Computed values

Compound, Space group, Method, E_f [eV atom⁻¹]
RuSb3, Im-3, DFT (r2SCAN), -0.1